DFT results

* cubic niobium-three-tin, point defect Au<sub>Sn</sub>, site fraction 1/8: optB88-vdW (remark: doubtful: it includes the strain energy of another functional's geometry) substitution energy E<sub>sub</sub> -0.1 eV